DFT (PBEsol) run on monoclinic (P21/c) Hf0.5Zr0.5O2 with Sr on 3.12% of the cation sites and compensating vacancies on 1.56% of the O sites, clamped to the polar phase's (111) plane at -1% biaxial strain, in its own lowest orientation, one quasi-random Zr16Hf15SrO63 cell (remark: not checked against measurements; the monoclinic phase is strongly distorted) finished: mean static relative permittivity at constant strain = 24.9, static permittivity normal to the film at fixed strain, with its long axis at about 55° to the film's normal, its twofold axis at about 55° to the film's normal and the normal within its acute angle = 23.3, one third of the trace of the optical dielectric tensor = 5.07, lowest principal clamped static permittivity ε^S = 17.5, middle principal static relative permittivity at fixed strain = 23.8, largest principal static relative permittivity ε^S = 33.3
HSE06 hybrid DFT run on monoclinic (P21/c) HfO2 with V on 6.25% of the cation sites and N on 3.12% of the anion sites, stress-free, one quasi-random Hf30V2O62N2 cell finished: mean static relative permittivity at constant strain = 17.9, lowest principal clamped static permittivity ε^S = 15.7, middle principal static relative permittivity at fixed strain = 18.9, largest principal static relative permittivity ε^S = 19.2
DFT-LDA run on monoclinic (P21/c) HfO2 with In on 3.12% of the cation sites and Nb on 3.12% of the cation sites, stress-free, one quasi-random Hf30InNbO64 cell finished: mean static relative permittivity at constant strain = 17.9, lowest principal clamped static permittivity ε^S = 14.5, middle principal static relative permittivity at fixed strain = 18.6, largest principal static relative permittivity ε^S = 20.5
DFT (PBEsol) run on Ca-doped tetragonal (P42/nmc) Hf0.5Zr0.5O2 with Ca on 6.25% of cation sites and compensating vacancies on 3.12% of O sites, Hf15Zr15Ca2O62 SQS supercell, one configuration, matched to the polar phase's (001) plane at 0% biaxial strain, own lowest-energy orientation (remark: the same calculation in r2SCAN+rVV10 missed its lab check; the tetragonal cell is distorted, and is tetragonal only on average) finished: mean static relative permittivity at constant strain = 33.0, zero-frequency out-of-plane permittivity, strain-clamped, with in-plane fourfold axis = 38.0, lowest principal clamped static permittivity ε^S = 25.7, middle principal static relative permittivity at fixed strain = 31.3, largest principal static relative permittivity ε^S = 42.0
DFT-LDA run on Ce-doped polar orthorhombic Hf0.5Zr0.5O2 (Pca2₁) with Ce on 25% of cation sites, σ = 0, single SQS configuration, Hf12Zr12Ce8O64 (remark: the polar phase is strongly distorted) finished: mean static relative permittivity at constant strain = 31.0, static dielectric constant along the long a axis at fixed strain = 24.5, low-frequency dielectric constant along [010], clamped cell = 29.7, static relative permittivity εr along the polar c-axis at constant strain = 38.8
DFT (PBEsol) run on rutile TiO2 with 1 Ti replaced by Sn in a supercell of 8 formula units, stress-free, space group C2/m, the ideal rutile cell's axes a ≤ b, single domain at 0 K and fixed strain (remark: the same calculation in r2SCAN+rVV10 missed its lab check; undoped rutile TiO2 comes out much too soft) finished: mean zero-frequency dielectric permittivity ε(0) = 281, a-axis static dielectric constant = 279, static dielectric tensor component εbb = 279, static εr along c = 285
r2SCAN+rVV10 with PBEsol's Born charges and ε∞ run on rutile TiO2 with 1 Ti replaced by Si in a supercell of 8 formula units, (001) epilayer, in-plane biaxial strain -2%, space group C2/m, rutile prototype axes a ≤ b, monodomain, strain clamped, T = 0 K (remark: this method missed its lab check; undoped rutile TiO2 comes out much too soft) finished: mean zero-frequency dielectric permittivity ε(0) = 90.2, through-thickness static relative permittivity = 104, a-axis static dielectric constant = 83.3, static dielectric tensor component εbb = 83.3, static εr along c = 104
DFT (PBEsol) run on lanthanum and tantalum co-doped tetragonal-phase HfO2 (P42/nmc), at 6.25% and 6.25% of cation sites, respectively, Hf28La2Ta2O64 SQS supercell, one configuration, matched to the polar phase's (001) plane at 0% biaxial strain, own lowest-energy orientation (remark: the same calculation in r2SCAN+rVV10 missed its lab check; the tetragonal cell is distorted, and is tetragonal only on average) finished: mean static relative permittivity at constant strain = 31.5, zero-frequency out-of-plane permittivity, strain-clamped, with in-plane fourfold axis = 38.6, lowest principal clamped static permittivity ε^S = 19.7, middle principal static relative permittivity at fixed strain = 34.3, largest principal static relative permittivity ε^S = 40.5